ScAlN2, (001) film, about 8 Å thick ({100} on the underlying cubic axes), with In for the outermost Sc; optB86b-vdW; theoretical bandgap energy 0.7 eV
ZnMg2N2(100) in C2/m, monoclinic, slab thickness = 9.3 Å; r²SCAN; E_vac − E_CBM 3.4 eV
SnGeSe3 in P21/c, monoclinic, 2D sheet, thickness of 2 layers; HISS; electron band mass 1.23 mₑ
MoW2Ta(010) in Imm2, orthorhombic, slab thickness = 4.5 Å; r2SCAN+SOC; surface energy per unit area 3.2 J/m2
Ba3Ga4Si2 in C2/m; r²SCAN; DOS within ~0.2 eV of EF 0.417 states/eV per atom
CuFeO3(0001) in R-3, rhombohedral, slab thickness = 13.6 Å; r²SCAN (remark: not the ground state); WF 5.2 eV
Bi2Pd3S2 in I213, cubic, neutral point defect V_Bi, 28-site supercell, all Δμ = 0 relative to the elemental phases; HSE06 (remark: doubtful: it includes the strain energy of another functional's geometry); formation energy 0.9 eV
Ga3Pt4Ba2Sb in C222, orthorhombic, neutral point defect V_Ga (4-fold site), 30-site supercell, all Δμ = 0 relative to the elemental phases; PBEsol; formation energy 1.3 eV